crystal & functional & remark & dissociation energy (T = 0 K) [eV] \\
\hline
gas-phase dissociation Ir(C5Me5)⁻ → Ir⁻ + C5Me5 & ωB97M-V//ωB97X-D3(BJ) & not checked against measurements & 2.47 \\